{"compound": "zero-bias junction of FE Hf₀.₅Zr₀.₅O₂(001) (Pca2_1) with Ti-terminated TiN(111) on both sides", "system": "8 cation planes thick, ordered alloy, rock-salt TiN strained to fit the film, abrupt single-domain model, polarization counted from cubic fluorite, polarized from bottom to top, with one added O atom between cation planes 2 and 3 from the bottom, one per 79 Å², neutral cell", "method": "spin-polarized r²SCAN+rVV10 on geometries relaxed without spin", "remark": "not checked against measurements; the film became distorted at an interface", "oxygen insertion energy referenced to O₂ at 0 K, uncorrected [eV]": -3.07}